HSE06-D3(BJ)//r²SCAN+rVV10 with a ωB97M-V cluster correction run on H-terminated Si(001)-(2×1), reaction Cl(g) + H* → HCl(g) (abstraction by a radical) at a surface Si atom, 2.36 nm² cell (remark: r2SCAN+rVV10 missed its lab check on barriers; no saddle was found; the barrier from the intact adsorbed state is unknown; the path is probably at a poor site) finished: overall activation energy, largest rise from any state to a later one, with desorption included = 0.17 eV
RPBE//r²SCAN+rVV10 run on chlorinated monoclinic HfO2(-111), with 9.2 Cl per nm², ligand transfer Cl* + HCOOH → HCOO* + HCl, which hands HCOO to a top Hf atom (originally bonded to 4 O and 3 Cl), 1.31 nm² cell (remark: r2SCAN+rVV10 missed its lab check on barriers; a lower path may exist; includes a rearrangement after desorption; includes the strain of a crowded layer) finished: overall energy barrier, desorption included (largest energy rise from any state to any later state) = 1.19 eV